DFT results

At the r²SCAN+rVV10 level, AlCdLiP₂ (space group No. 115) shows a density ρ of 3.63 g/cm³, an E_compound − E_competing phases of 101 meV per atom and an atomisation energy per atom of 3.28 eV/atom.

According to r2SCAN meta-GGA, KAgF₃ (potassium silver trifluoride) (space group No. 140) has a density ρ of 4.20 g/cm³, an E_compound − E_competing phases of 6 meV per atom, an atomisation energy per atom of 3.31 eV/atom and an electronic DOS g(EF) of 0.23 per eV per atom.

At the r2SCAN meta-GGA level, Mn₂P (dimanganese phosphide) (space group No. 62) shows a density ρ of 6.50 g/cm³, an E_compound − E_competing phases of -62 meV per atom, an atomisation energy per atom of 3.83 eV/atom and an electronic DOS g(EF) of 0.25 per eV per atom. As measured, Mn2P (phase not stated) has a density of 6.32 g/cm³ (hexagonal).

According to r2SCAN meta-GGA, CoMgSi (space group No. 63) has a density ρ of 4.71 g/cm³ and an electronic DOS g(EF) of 0.51 per eV per atom.

According to GGA-PBE, A15 Nb₃Pt has a density ρ of 11.26 g/cm³, an E_compound − E_competing phases of -48 meV per atom, an atomisation energy per atom of 7.04 eV/atom and an electronic DOS g(EF) of 1.41 per eV per atom. Measurements on Nb3Pt (Pm-3n) find a density of 11.5 g/cm³.

At the r2SCAN meta-GGA level, GdAlSi (space group P-6m2) shows a density ρ of 5.75 g/cm³, an E_compound − E_competing phases of 14 meV per atom, an atomisation energy per atom of 4.74 eV/atom and an electronic DOS g(EF) of 0.17 per eV per atom.

According to r2SCAN meta-GGA, C₆Cs₂LuN₆Re (space group No. 225) (spin polarisation off) has a density ρ of 3.96 g/cm³ and an atomisation energy per atom of 6.02 eV/atom.

According to r²SCAN+rVV10, Br₃CrRb (space group No. 221) has a density ρ of 4.37 g/cm³, an atomisation energy per atom of 3.22 eV/atom and an electronic DOS g(EF) of 0.166 per eV per atom.

At the r²SCAN+D4 level, N₂O₅S₅ (space group No. 1) (spin polarisation off) shows a density ρ of 2.06 g/cm³.

At the r2SCAN meta-GGA level, MgP₄Si₂Zn (space group No. 5) shows a density ρ of 2.82 g/cm³, an E_compound − E_competing phases of 10 meV per atom and an atomisation energy per atom of 3.72 eV/atom.

According to r²SCAN+rVV10, HgPt2I6 (space group P-1) has a density ρ of 7.12 g/cm³, an E_compound − E_competing phases of 63 meV per atom and an atomisation energy per atom of 2.57 eV/atom.

At the r²SCAN+rVV10 level, ordered In₀.₇₅Ga₀.₂₅Br (space group No. 6) shows a density ρ of 5.07 g/cm³, an E_compound − E_competing phases of 39 meV per atom and an atomisation energy per atom of 2.80 eV/atom.

According to r²SCAN+rVV10, AuBa₂O₃Sb (space group No. 156) has a density ρ of 5.72 g/cm³ and an atomisation energy per atom of 4.57 eV/atom.

According to r²SCAN+rVV10, Cl₄HgTl₂ (space group No. 123) has a density ρ of 5.73 g/cm³, an E_compound − E_competing phases of 91 meV per atom and an atomisation energy per atom of 2.52 eV/atom.

According to r²SCAN+U, Ca₂CoO₅Ru (space group No. 9) has a density ρ of 4.67 g/cm³, an E_compound − E_competing phases of 49 meV per atom and an electronic DOS g(EF) of 0.08 per eV per atom.

According to GGA-PBE, Fe₃Ni (space group No. 225) has a density ρ of 8.05 g/cm³, an E_compound − E_competing phases of 65 meV per atom, an atomisation energy per atom of 4.84 eV/atom and an electronic DOS g(EF) of 1.14 per eV per atom.